DFT results

Task: estimate the DFT-PBEsol result for Mg4Cu2S5O (C2/m).
Answer: average distance from the Mg site to its 7 nearest neighbors 2.616 angstrom